DFT results

A missing Al atom complexed with S incorporated on the N sublattice (V_Al–S_N) in w-aluminum nitride (charge +1, spin 3/2, about Cs symmetry, nucleus: Al with 4 N at 1.88 to 1.90 Å, 1.88 Å from the atom with the most spin) was studied in DD-PBE0 on HSE06 geometries (remark: the ground state is unsure), where its quadrupole coupling constant C_Q(²⁷Al) equals 3.54 MHz and its ∫(ρ↑ − ρ↓) dV over the atom's Voronoi cell equals -0.004 electrons.